Ca$_{4}$Cu$_{3}$Zn (Pmm2), neutral point defect $\mathrm{Va_{Zn}}$, 32 atoms/cell
functional: PBEsol
electronic DOS in a window of about ±0.4 eV centered on the Fermi energy: 0.618 states/eV per atom